* clean W(110) surface, surface W atom (bonded to H and 10 W, and to 2 C of the adsorbate; 0.1 Å above the adsorbate-free surface's top heavy atom) beside reacted GaEt3 (split into C4H10Ga (on W) and C2H5 (on W)), coverage 0.88 per nm²: RPBE ΔSCF on r2SCAN+rVV10 geometries (remark: its lab check passed, but had no case like this; other products may be lower) BE(W 4f7/2) relative to the Fermi edge with single-line experimental calibration 31.40 eV, W 4f7/2 BE shift from the substrate signal 0.01 eV